ZnSnAsP (space group I2<sub>1</sub>2<sub>1</sub>2<sub>1</sub>, No. 24)
functional: DFT (r2SCAN)
λ (r2SCAN, 0.05 holes/atom): 0.189
ω<sub>log</sub> (r2SCAN, 0.05 holes/atom): 15.2 meV
anisotropic T<sub>c</sub> at a doping of 0.05 holes per atom (r2SCAN): 0.0 K
r2SCAN T<sub>c</sub> for p-type doping of 0.05 holes per atom: 0.0 K

Lu<sub>3</sub>InS<sub>6</sub> (space group Cmc2<sub>1</sub>, No. 36)
functional: r2SCAN+rVV10
density: 6.22 g/cm³
energy relative to the most stable decomposition products: 36 meV atom⁻¹
E<sub>coh</sub>: 5.37 eV/atom

CsH<sub>2</sub>PO<sub>3</sub> (space group P2<sub>1</sub>/c, No. 14)
functional: DFT (r2SCAN)
net spin moment: 0.00 μB per atom

Zr5GeSb3 (space group P63/mcm)
functional: the Boltzmann equation for a metal (r2SCAN, scaled by Ziman's formula, with PBEsol's spin-orbit correction)
phonon contribution to the resistivity at 77 K from Ziman's formula with the r2SCAN functional and any spin-orbit coupling (SOC) correction: 10.14 micro-ohm cm

Zr<sub>8</sub>ON<sub>2</sub> (space group C2/m, No. 12)
functional: DFT (r2SCAN)
shear modulus μ: 74 GPa
tensile modulus: 190 GPa

Mg<sub>2</sub>CdTe<sub>3</sub> (space group Cc, No. 9)
functional: DFT (r2SCAN)
largest eigenvalue of κ<sub>lat</sub> (r2SCAN, phonon BTE, T = 300 K): 5.51 W m-1 K-1

YPt<sub>2</sub>Zn<sub>4</sub> (space group I4/mmm, No. 139)
functional: G0W0 from r2SCAN
G0W0 electron lifetime at 2 eV: 8.4 fs
electron IMFP at 2 eV (G0W0): 3.6 nm
electron IMFP at 5 eV (G0W0): 1.0 nm
G0W0 hole lifetime at 2 eV: 7.5 fs
inelastic scattering length of holes at 2 eV in the G0W0 approximation: 2.7 nm

RbSF<sub>5</sub> (space group Pnma, No. 62)
functional: DFT (r2SCAN)
r2SCAN electronic dielectric constant: 2.14

Sr2CuN2 (space group I4/mmm), (211) surface
functional: DFT (r2SCAN)
surface energy γ: 0.82 J/m2

chalcopyrite AgAlS<sub>2</sub>
functional: hybrid DFT (HSE06)
p-type Fermi surface complexity factor calculated with the HSE06 hybrid functional: 5.2
HSE06 hole effective mass along the lightest direction: 1.72 m_e
maximum effective mass of holes over all directions with the HSE06 hybrid functional: 2.83 m_e
HSE06 minimum direct VB1–VB2 splitting near the VBM: 0.25 eV
assured HSE06 complexity factor for holes: 1.2
assured hole DOS mass m<sub>dh</sub> calculated with the HSE06 hybrid functional: 2.21 m_e

FeVSbO<sub>6</sub> (space group P4<sub>2</sub>nm, No. 102)
functional: r2SCANh
ΔH<sub>f</sub>: -2.02 eV/atom

BaMnTeO6 (space group P-31c)
functional: DFT (r2SCAN)
density: 5.25 g/cm³
energy relative to the most stable decomposition products: -66 meV atom⁻¹
E<sub>coh</sub>: 4.77 eV/atom

Mo<sub>5</sub>GaC<sub>2</sub> (space group Immm, No. 71), (001) surface
functional: DFT (r2SCAN)
E<sub>vac</sub> − E<sub>F</sub>: 4.47 eV

IrHgIn3 (space group Pm-3m)
functional: DFT (r2SCAN)
density: 8.87 g/cm³
energy relative to the most stable decomposition products: -1 meV atom⁻¹
E<sub>coh</sub>: 3.17 eV/atom
Fermi-level density of states: 0.24 per eV per atom

Sc<sub>4</sub>ZrN<sub>5</sub> (space group I4/mmm, No. 139)
functional: DFT (r2SCAN)
mean atomic volume: 11.5 Å3/atom

MgWIr2 (space group P4/mmm)
functional: Meep, on r2SCAN
extinction ratio of the wire grid at 365 nm: 33.6 dB
optical transmission through the wire-grid polarizer (WGP) at 365 nm: 66 %